First-principles data

Q: What does PBEsol+DMFT give for CsRbNiBr5 [Imm2] (on the lattice of CsRbNiCl5)?
A: The largest lasting moment of a d shell in the paramagnet is 1.064 μB and the largest instantaneous moment of a d shell is 1.417 μB.

Task: estimate the PET-OMat-S (machine-learned potential) result for tetragonal Sc3CoCu2 [P4/mmm].
Answer: shear modulus (Hill average) 40.08 GPa, Young's modulus (Hill average) 105.6 GPa, elastic constant C11 138.6 GPa, elastic constant C12 73.91 GPa, elastic constant C13 77.84 GPa and elastic constant C33 132.2 GPa

Task: estimate the DFT-PBEsol result for Nb5Co2 [I4/mmm].
Answer: density of states within about 0.2 eV of the Fermi level 1.197 states/eV per atom, shear modulus (Hill average) 38.01 GPa, Young's modulus (Hill average) 107.1 GPa, elastic constant C11 259.3 GPa, elastic constant C12 175.5 GPa and elastic constant C13 150.3 GPa

Task: estimate the optB88-vdW result for trigonal Lu3C2 [P-3m1].
Answer: density of states within about 0.2 eV of the Fermi level 0.443 states/eV per atom

Q: What does r²SCAN+D3(BJ) give for monoclinic InBiSb2S3Te3 [Cm] (Cm order with 100% unlike pairs)?
A: The onset of strong absorption (10 per μm) is 1.206 eV, the reflectance at 589 nm is 51.99 %, the extinction coefficient at 589 nm is 2.435, the refractive index at 193 nm is 1.326 and the extinction coefficient at 193 nm is 1.628.

Q: What does DFT (r2SCAN) give for rhombohedral CuGeF6 [R-3]?
A: The density of states within about 0.2 eV of the Fermi level is 0.576 states/eV per atom, the spin polarisation near the Fermi level is -100 % and the largest spin moment on one atom is 0.814 μB.

Q: What does MACE-MPA-0 (machine-learned potential) give for tetragonal CuAgSb2N4 [I-4]?
A: The shear modulus (Hill average) is 14.01 GPa, the Young's modulus (Hill average) is 40.22 GPa, the elastic constant C11 is 120.0 GPa, the elastic constant C12 is 104.8 GPa, the elastic constant C13 is 93.64 GPa and the elastic constant C33 is 116.0 GPa.

Task: estimate the v2-sregTM result for tetragonal Co2ZrSi2 [I4/mmm] (+3% biaxial strain in the (100) plane, other dimensions held).
Answer: density of states within about 0.2 eV of the Fermi level 0.513 states/eV per atom